{"compound": "gaseous Te(SiMe3)", "system": "name: (trimethylsilyl)tellurium", "method": "ωB97M-V without VV10//ωB97X-D3(BJ)", "remark": "not checked against measurements", "electronic contribution to the mean static polarizability [Å3]": 16.1}
{"compound": "gaseous W(CO)(NO)", "system": "name: carbonyl(nitrosyl)tungsten", "method": "ωB97M-V without VV10//ωB97X-D3(BJ)", "remark": "not checked against measurements", "electronic contribution to the mean static polarizability [Å3]": 14.2}
{"compound": "gaseous SH(OEt)", "system": "name: ethoxohydridosulfur", "method": "ωB97M-V without VV10//ωB97X-D3(BJ)", "remark": "not checked against measurements", "electronic contribution to the mean static polarizability [Å3]": 8.06}
{"compound": "gaseous GeF(OH)", "system": "name: fluoro(hydroxo)germanium", "method": "ωB97M-V without VV10//ωB97X-D3(BJ)", "remark": "not checked against measurements", "electronic contribution to the mean static polarizability [Å3]": 5.14}
{"compound": "gaseous SnMe3Br", "system": "name: bromotrimethyltin", "method": "ωB97M-V without VV10//ωB97X-D3(BJ)", "remark": "not checked against measurements", "electronic contribution to the mean static polarizability [Å3]": 15.0}
{"compound": "gaseous MnMe2", "system": "name: dimethylmanganese", "method": "ωB97M-V without VV10//ωB97X-D3(BJ)", "remark": "not checked against measurements", "electronic contribution to the mean static polarizability [Å3]": 8.85}
{"compound": "gaseous Fe(OH)(Me-amd)", "system": "name: (N,N'-dimethylacetamidinato)(hydroxo)iron", "method": "ωB97M-V without VV10//ωB97X-D3(BJ)", "remark": "not checked against measurements", "electronic contribution to the mean static polarizability [Å3]": 14.6}
{"compound": "gaseous GaEt2", "system": "name: diethylgallium", "method": "ωB97M-V without VV10//ωB97X-D3(BJ)", "remark": "not checked against measurements", "electronic contribution to the mean static polarizability [Å3]": 13.9}